Calculated properties

Task: estimate the rev-vdW-DF2 result for the reaction SiH3SiH2* → SiH3* + SiH2* on W(110) (remark: this method missed its lab check; an adsorbate has partly split; the path may rise further; the barrier may be far too high, as the path may not begin at the reactant's lowest pose; only an estimate, as no saddle converged; further bonds break past the saddle).
Answer: E_a from the adsorbed reactant 2.18 eV

Task: estimate the RPBE//rev-vdW-DF2 result for the reaction AlFI* → AlF* + I* on Al-terminated Al3Ti(110) (remark: the top lies below the separated reactants or products).
Answer: E_a from the adsorbed reactant 0.21 eV

Task: estimate the rev-vdW-DF2 result for the conversion of Ni(CH3NC(CH2)NCH3) to Ni plus CH3NC(CH2)NCH3 (all adsorbed) on a NiSi2(111) slab terminated by Si atoms (remark: this method missed its lab check).
Answer: E_a from the adsorbed reactant 0.87 eV

Task: estimate the r2SCAN+rVV10//rev-vdW-DF2 result for the reaction AlH3(N(CH3)3)* → AlH2(N(CH3)3)* + H* on Al/Ni-terminated NiAl(110) precovered with 3.2 CH2CHCH2 per nm² (0.94 nm² surface supercell) (remark: the same calculation in rev-vdW-DF2 missed its lab check on clean surfaces' barriers).
Answer: E_a from the adsorbed reactant 0.12 eV, TS energy vs. gas-phase reactant -1.73 eV and change in transition-state energy from the clean surface, with both energies relative to the gas 0.52 eV

Task: estimate the r2SCAN+rVV10//rev-vdW-DF2 result for SiBr2Cl2(ads) → SiBrCl2(ads) + Br(ads) on TiSi(210) (Si termination, b < c < a setting) (remark: the same calculation in rev-vdW-DF2 missed its lab check; the saddle is mainly another motion than the bond's breaking).
Answer: E_a from the adsorbed reactant 0.21 eV and TS energy vs. gas-phase reactant -0.50 eV

Q: What does optB88-vdW//rev-vdW-DF2 give for the reaction Ta(NH2)Br* → Ta(HBr)(NH)* on N-terminated ε-TaN(10-11) (remark: the same calculation in rev-vdW-DF2 missed its lab check; only an estimate, as no saddle converged)?
A: The E_a from the adsorbed reactant is 2.68 eV.

Task: estimate the rev-vdW-DF2 result for the scission of chain-like *C6 into *CCCCC and *C on the (10-15) facet of Ru (chain-C6: a chain of bare carbon atoms) (remark: this method missed its lab check).
Answer: E_a from the adsorbed reactant 1.14 eV

Q: What does RPBE//rev-vdW-DF2 give for cyclo[C(C)CHCHCHCHCH]* → CHCHCHCHCHCC* on Mo(110)?
A: The E_a from the adsorbed reactant is 0.78 eV.

Task: estimate the optB88-vdW//rev-vdW-DF2 result for the reaction CH3CH2CH2CH2* → CH3CH2CH2CH* + H* on Rh(211) (remark: the same calculation in rev-vdW-DF2 missed its lab check).
Answer: E_a from the adsorbed reactant 0.34 eV

Q: What does r2SCAN+rVV10//rev-vdW-DF2 give for the reaction CH3N* → CH3* + N* on Co(0001) (remark: the same calculation in rev-vdW-DF2 missed its lab check)?
A: The E_a from the adsorbed reactant is 1.78 eV.

Task: estimate the rev-vdW-DF2 result for loss of one F atom from adsorbed SiFCH3 to the surface, forming SiCH3* and F*, on Si-terminated CoSi2(111) (remark: this method missed its lab check).
Answer: E_a from the adsorbed reactant 0.80 eV

Q: What does optB88-vdW//rev-vdW-DF2 give for the surface reaction CHCNCH_ads → CHNCC_ads + H_ads on CoAl(110), Al/Co termination (remark: the same calculation in rev-vdW-DF2 missed its lab check)?
A: The E_a from the adsorbed reactant is 1.13 eV.

Task: estimate the r2SCAN+rVV10//rev-vdW-DF2 result for the reaction Sc(Me-amd)2* → Sc(Me-amd)* + Me-amd* on Al/Sc-terminated Al3Sc(111) (Me-amd: N,N'-dimethylacetamidinate) (remark: the same calculation in rev-vdW-DF2 missed its lab check).
Answer: E_a from the adsorbed reactant 1.12 eV

Task: estimate the r2SCAN+rVV10//rev-vdW-DF2 result for loss of one Br atom from adsorbed Al(CH3)2BrCl to the surface, forming Al(CH3)2Cl* and Br*, on Al-terminated Al3Ta(110) (remark: the same calculation in rev-vdW-DF2 missed its lab check).
Answer: E_a from the adsorbed reactant 0.63 eV

Task: estimate the RPBE//rev-vdW-DF2 result for ligand dissociation (Ti(CH3C(CH2)CH3)F3* → TiF3* + CH3C(CH2)CH3*) on the Al termination of γ-TiAl(110).
Answer: E_a from the adsorbed reactant 1.02 eV

Task: estimate the RPBE//rev-vdW-DF2 result for C2H2(ads) → 2 CH(ads) on Mo3Si(110) with Si termination.
Answer: E_a from the adsorbed reactant 1.04 eV and TS energy vs. gas-phase reactant -0.61 eV

Q: What does rev-vdW-DF2 give for the reaction Ti(NH2)CpCl2* → Ti(NH2)CpCl* + Cl* on N/Ti-terminated TiN(100) (remark: this method missed its lab check)?
A: The E_a from the adsorbed reactant is 0.15 eV.

Task: estimate the r2SCAN+rVV10//rev-vdW-DF2 result for the reaction Co(Me-amd)* → Co* + Me-amd* on Co/Si-terminated CoSi(100) (Me-amd: N,N'-dimethylacetamidinate) (remark: the same calculation in rev-vdW-DF2 missed its lab check; the energy of spin polarization is rev-vdW-DF2's; the slab's lower magnetic state isn't used).
Answer: E_a from the adsorbed reactant 0.73 eV

Task: estimate the optB88-vdW//rev-vdW-DF2 result for loss of one H atom from adsorbed AlH(CH3)2 to the surface, forming Al(CH3)2* and H*, on Al-terminated RuAl(100) (remark: the same calculation in rev-vdW-DF2 missed its lab check).
Answer: E_a from the adsorbed reactant 1.05 eV and TS energy vs. gas-phase reactant -0.92 eV

Q: What does rev-vdW-DF2 give for NH2NH* dissociation to NH2* + NH* on β-Mo2N(001) (Mo/N termination) (remark: this method missed its lab check)?
A: The E_a from the adsorbed reactant is 0.58 eV.

Q: What does optB88-vdW//rev-vdW-DF2 give for CHCHCHCCH* dissociation into CHCHCCH* and CH* on the Al-terminated θ-CuAl2(001) surface (remark: the same calculation in rev-vdW-DF2 missed its lab check)?
A: The E_a from the adsorbed reactant is 1.23 eV.

Task: estimate the rev-vdW-DF2 result for the decomposition CH3CHNC(CH3)NC(CH2)CH3* → CH3C(CH2)NC(CH3)NCCH3* + H* over Ni-terminated δ-Ni2Si(100), indexed with b < a < c (remark: this method missed its lab check).
Answer: E_a from the adsorbed reactant 1.02 eV and TS energy vs. gas-phase reactant -2.10 eV

Q: What does optB88-vdW//rev-vdW-DF2 give for the reaction COH* → CO* + H* on Si-terminated C49-TiSi2(021) (axes a < c < b) (remark: the same calculation in rev-vdW-DF2 missed its lab check)?
A: The E_a from the adsorbed reactant is 0.65 eV.

Task: estimate the rev-vdW-DF2 result for the reaction ZrCpCl2* → ZrCl2* + (Cp)* on Si-terminated ZrSi2(021) (axes c < a < b) (remark: this method missed its lab check; close to its periodic image, so may depend on the cell's size; the barrier may be too low, as DFT didn't follow the whole path; a much lower path may exist).
Answer: E_a from the adsorbed reactant 2.03 eV

Q: What does optB88-vdW//rev-vdW-DF2 give for the reaction cyclo[CH2CH2CH2CH2CHCH]* → cyclo[CH2CH2CH2CHCHCH]* + H* on Si-terminated Mo5Si3(110) (remark: the same calculation in rev-vdW-DF2 missed its lab check)?
A: The E_a from the adsorbed reactant is 0.83 eV and the TS energy vs. gas-phase reactant is -0.61 eV.

Task: estimate the rev-vdW-DF2 result for the reaction NbH2Cp2* → NbHCp2* + H* on Si-terminated NbSi2(10-12) (remark: this method missed its lab check).
Answer: E_a from the adsorbed reactant 0.47 eV

Q: What does rev-vdW-DF2 give for the reaction N(CH3)2* → CH3NCH2* + H* on Si-terminated HfSi(210) (axes b < c < a) (remark: this method missed its lab check)?
A: The E_a from the adsorbed reactant is 0.87 eV.

Task: estimate the r2SCAN+rVV10//rev-vdW-DF2 result for the reaction Ir(MeCp)(chd)* → Ir(cyclo[CH2CHCHCHCHCH])(MeCp)* + H* on Ir(111) precovered with 1.2 (MeCp) per nm² (1.61 nm² cell, chd: 1,3-cyclohexadiene) (remark: the same calculation in rev-vdW-DF2 missed its lab check on clean surfaces' barriers).
Answer: E_a from the adsorbed reactant 0.40 eV

Q: What does rev-vdW-DF2 give for the surface reaction SiCl2N(CH3)2* → SiClN(CH3)2* + Cl* on the Si-terminated MnP-type RhSi(011) surface (axes b < a < c) (remark: this method missed its lab check)?
A: The E_a from the adsorbed reactant is 0.22 eV.

Q: What does rev-vdW-DF2 give for *SiCl3 → *SiCl2 + *Cl over Ni(111) (remark: this method missed its lab check)?
A: The E_a from the adsorbed reactant is 0.02 eV.

Q: What does optB88-vdW//rev-vdW-DF2 give for the reaction CH3O* → CH3* + O* on Si-terminated PtSi(011) (axes b < a < c) (remark: the same calculation in rev-vdW-DF2 missed its lab check)?
A: The E_a from the adsorbed reactant is 2.13 eV.

Task: estimate the optB88-vdW//rev-vdW-DF2 result for the surface reaction CH3CH2CH3_ads → CH3CH2CH2_ads + H_ads on RhAl(110), Al/Rh termination (remark: the same calculation in rev-vdW-DF2 missed its lab check).
Answer: E_a from the adsorbed reactant 0.94 eV and TS energy vs. gas-phase reactant 0.51 eV